r²SCAN+rVV10 predicts that C13H12MnN8 in P-1 has a shear elastic modulus of 4.1 GPa, an E-modulus of 11.0 GPa, a Poisson's ratio ν of 0.34, a crystal density of 1.64 g/cc, a hydrostatic bulk modulus of 9.2 GPa and a universal anisotropy factor A_U of 3.3.
DFT-r2SCAN gives ScRhGa3 in Pm-3m a shear elastic modulus of 57.1 GPa, an E-modulus of 149 GPa, a Poisson's ratio ν of 0.30, a crystal density of 7.39 g/cc, a hydrostatic bulk modulus of 125 GPa and a universal anisotropy factor A_U of 0.50.
DFT-r2SCAN gives LaMg5Ga2 in Immm a shear elastic modulus of 34.1 GPa, an E-modulus of 83.4 GPa, a Poisson's ratio ν of 0.22, a crystal density of 3.60 g/cc, a hydrostatic bulk modulus of 50.0 GPa and a universal anisotropy factor A_U of 0.80.
DFT-r2SCAN predicts that Y6FeGe2 in P-62m has a shear elastic modulus of 38.3 GPa, an E-modulus of 95.5 GPa, a Poisson's ratio ν of 0.25, a crystal density of 5.28 g/cc, a hydrostatic bulk modulus of 62.5 GPa and a universal anisotropy factor A_U of 0.54.
r²SCAN+rVV10 gives C4H8N2OS in P21/c a shear elastic modulus of 4.1 GPa, an E-modulus of 11.2 GPa, a Poisson's ratio ν of 0.36, a crystal density of 1.45 g/cc, a hydrostatic bulk modulus of 13.0 GPa and a universal anisotropy factor A_U of 12.
DFT-r2SCAN gives Co2GaGe in Fm-3m a shear elastic modulus of 56.7 GPa, an E-modulus of 154 GPa, a Poisson's ratio ν of 0.36, a crystal density of 9.17 g/cc, a hydrostatic bulk modulus of 182 GPa and a universal anisotropy factor A_U of 0.06.
DFT-r2SCAN gives Sn2IF3 in Cmcm a shear elastic modulus of 9.0 GPa, an E-modulus of 23.5 GPa, a Poisson's ratio ν of 0.30, a crystal density of 5.06 g/cc, a hydrostatic bulk modulus of 17.1 GPa and a universal anisotropy factor A_U of 2.9.
DFT-r2SCAN gives Sc3GaAl in Cmcm a shear elastic modulus of 40.6 GPa, an E-modulus of 103 GPa, a Poisson's ratio ν of 0.27, a crystal density of 3.82 g/cc, a hydrostatic bulk modulus of 75.2 GPa and a universal anisotropy factor A_U of 5.1.
DFT-r2SCAN predicts that CaAuAl in Pnma has a shear elastic modulus of 32.0 GPa, an E-modulus of 84.0 GPa, a Poisson's ratio ν of 0.31, a crystal density of 6.88 g/cc, a hydrostatic bulk modulus of 74.3 GPa and a universal anisotropy factor A_U of 0.75.
r²SCAN+rVV10 predicts that SnPTe3 in Pc has a shear elastic modulus of 11.8 GPa, an E-modulus of 29.8 GPa, a Poisson's ratio ν of 0.26, a crystal density of 5.62 g/cc, a hydrostatic bulk modulus of 20.5 GPa and a universal anisotropy factor A_U of 0.64. When SnPTe3 (phase not stated) is measured, the density is 6.18 g/cm³.
r²SCAN+rVV10 predicts that Ba6S5F in C2/m has a shear elastic modulus of 24.2 GPa, an E-modulus of 61.4 GPa, a Poisson's ratio ν of 0.27, a crystal density of 4.51 g/cc, a hydrostatic bulk modulus of 43.8 GPa and a universal anisotropy factor A_U of 0.98.
DFT-r2SCAN predicts that Pd2ZnAl8 in C2/m has a shear elastic modulus of 58.0 GPa, an E-modulus of 148 GPa, a Poisson's ratio ν of 0.28, a crystal density of 4.73 g/cc, a hydrostatic bulk modulus of 109 GPa and a universal anisotropy factor A_U of 0.30.
DFT-r2SCAN gives Ir3Pt in R-3m a shear elastic modulus of 176 GPa, an E-modulus of 452 GPa, a Poisson's ratio ν of 0.28, a crystal density of 22.1 g/cc, a hydrostatic bulk modulus of 346 GPa and a universal anisotropy factor A_U of 0.20.
r²SCAN+U predicts that CaFe2Ti2(PO4)6 in R3 has a shear elastic modulus of 51.2 GPa, an E-modulus of 120 GPa, a Poisson's ratio ν of 0.17, a crystal density of 3.10 g/cc, a hydrostatic bulk modulus of 55.8 GPa and a universal anisotropy factor A_U of 0.62.
DFT-r2SCAN gives MoMnNi6 in P4/mmm a shear elastic modulus of 105 GPa, an E-modulus of 271 GPa, a Poisson's ratio ν of 0.29, a crystal density of 9.15 g/cc, a hydrostatic bulk modulus of 214 GPa and a universal anisotropy factor A_U of 0.58.
DFT-r2SCAN predicts that K4Au7Ge2 in R-3m has a shear elastic modulus of 13.0 GPa, an E-modulus of 35.7 GPa, a Poisson's ratio ν of 0.37, a crystal density of 8.14 g/cc, a hydrostatic bulk modulus of 45.8 GPa and a universal anisotropy factor A_U of 1.2.
DFT-r2SCAN gives Ca(N3)2 in Fddd a shear elastic modulus of 26.0 GPa, an E-modulus of 66.8 GPa, a Poisson's ratio ν of 0.28, a crystal density of 2.24 g/cc, a hydrostatic bulk modulus of 48.5 GPa and a universal anisotropy factor A_U of 0.88. As measured, it has a density of 2.2 g/cm³ and a bulk modulus of 31 GPa.
DFT-r2SCAN predicts that Zr2Se in P6_3/mmc has a shear elastic modulus of 56.1 GPa, an E-modulus of 144 GPa, a Poisson's ratio ν of 0.29, a crystal density of 6.60 g/cc, a hydrostatic bulk modulus of 110 GPa and a universal anisotropy factor A_U of 0.72.
r²SCAN+U+rVV10 gives CaMn2I6 in P-31m a shear elastic modulus of 9.0 GPa, an E-modulus of 22.9 GPa, a Poisson's ratio ν of 0.27, a crystal density of 4.65 g/cc, a hydrostatic bulk modulus of 15.6 GPa and a universal anisotropy factor A_U of 2.0.
DFT-r2SCAN gives Sr2PdPt2 in Immm a shear elastic modulus of 33.0 GPa, an E-modulus of 87.6 GPa, a Poisson's ratio ν of 0.33, a crystal density of 9.64 g/cc, a hydrostatic bulk modulus of 82.4 GPa and a universal anisotropy factor A_U of 1.0.
DFT-r2SCAN predicts that VPt2Au in P4/mmm has a shear elastic modulus of 63.8 GPa, an E-modulus of 173 GPa, a Poisson's ratio ν of 0.35, a crystal density of 17.2 g/cc, a hydrostatic bulk modulus of 195 GPa and a universal anisotropy factor A_U of 0.66.
r²SCAN+U+rVV10 predicts that cubic perovskite TlMnCl3 in Pm-3m has a shear elastic modulus of 20.4 GPa, an E-modulus of 52.7 GPa, a Poisson's ratio ν of 0.29, a crystal density of 4.89 g/cc, a hydrostatic bulk modulus of 41.5 GPa and a universal anisotropy factor A_U of 0.11. In experiments on TlMnCl3 (phase not stated), the density is 4.74 g/cm³ (297 K, immersion in n-dodecane).
DFT-r2SCAN predicts that Sc3GaS6 in Cmc2_1 has a shear elastic modulus of 36.3 GPa, an E-modulus of 94.0 GPa, a Poisson's ratio ν of 0.30, a crystal density of 3.31 g/cc, a hydrostatic bulk modulus of 75.6 GPa and a universal anisotropy factor A_U of 0.86.
DFT-r2SCAN predicts that BaCuSn2 in Cmcm has a shear elastic modulus of 29.7 GPa, an E-modulus of 74.5 GPa, a Poisson's ratio ν of 0.25, a crystal density of 6.64 g/cc, a hydrostatic bulk modulus of 49.5 GPa and a universal anisotropy factor A_U of 0.50.